Computed values

crystal & case & theory & remark & result \\
\hline
Ru(10-15): cyclo[C(CH₂CH₃)(O)CCCHCH]* → cyclo[C(CH₂CH₃)(O)CCCCH]* + H* & - & RPBE//rev-vdW-DF2 & - & forward activation barrier from the adsorbed reactant 0.82 eV \\
HCl(ads) → Cl(ads) + H(ads) on Mo(321) with 9.0 Cl atoms per nm² preadsorbed & cell cross-section 1.11 nm^2 & r2SCAN+rVV10//rev-vdW-DF2 & the same calculation in rev-vdW-DF2 missed its lab check on clean surfaces' barriers; the layer rearranges into a higher form than its reference, and a lower one may exist; the saddle is mainly another motion than the bond's breaking & forward activation barrier from the adsorbed reactant 0.55 eV; reverse barrier height, Eb,rev, from products at infinite separation on the surface 1.99 eV; apparent activation barrier, referenced to the gas-phase reactant 0.32 eV \\